{"compound": "Al₂CuTi₂", "space_group": "I4mm", "system": "+2% equibiaxial strain in (001)", "method": "HSE06", "DOS within ~0.2 eV of EF [states/eV per atom]": 0.389}